DFT results

crystal & case & method & remark & result \\
\hline
otherwise clean GaAs(111)A-2×2 & reaction AsH2C(CH3)3(g) + Cl* → AsHC(CH3)3* + HCl(g) (exchange with a surface group; the molecule's H atom bonds to the surface group's Cl atom, and the rest of the molecule stays on the surface) at a surface Ga atom, a neighbouring As bears H, 1.66 nm² cell & transition-state theory on HSE06-D3(BJ)//r²SCAN+rVV10 & not checked against measurements; the barrier may be largely the molecule's release from another site; the products lie above the transition state & log10 of the rate constant of crossing the barrier in s⁻¹ (from the adsorbed state, 400 °C) 1.1; log10 of the rate constant of crossing the barrier in s⁻¹ (from the adsorbed state, 550 °C) 3.3; log10 of the rate constant of crossing the barrier in s⁻¹ (from the adsorbed state, 700 °C) 4.9 \\
conversion of one adsorbed N$_2$H$_4$ to 2 adsorbed NH$_2$ species on the ruthenium (0001) surface precovered by PF$_3$ at an areal density of 2.9 per nm² & in-plane cell area 1.02 nm² & optB88-vdW//rev-vdW-DF2 & not checked against measurements & reaction energy (each species adsorbed separately) -1.51 eV \\
hafnon (HfSiO$_4$) & pair made of P replacing Si and F replacing O, charge -1, spin 1/2, about C1 symmetry, nucleus: Hf with 8 O at 2.04 to 2.29 Å, 3.46 Å from the atom with the most spin & PBEsol on HSE06 geometries & this charge is never the stable one; the isotropic part lacks core polarization & isotropic ¹⁷⁷Hf hyperfine coupling a -4.04 MHz; axial ¹⁷⁷Hf hyperfine coupling b (A∥ = a + 2b) -0.29 MHz \\
interfacial Mn at coincident Mo(110)/w-AlN(000$\bar{1}$) (N-terminated) & area per solute 0.84 nm², supercell with 6:5 surface cells, rotation angle 19.5°, in-plane strains in AlN of 1.4% and -0.6% & r2SCAN meta-GGA & not checked against measurements; an idealized interface, with no sites tried inside the AlN; includes a transfer of charge that parted faces wouldn't have & free-surface segregation energy from a substitutional site in bulk Mo (negative if bound) (solute on the AlN fracture surface) -2.97 eV \\